When the (0001) facet of 4H-Ag (7.2 Å thick film) is calculated with SCC-DFTB (tight binding), the density of states within about 0.2 eV of the Fermi energy is 0.370 states/eV per atom.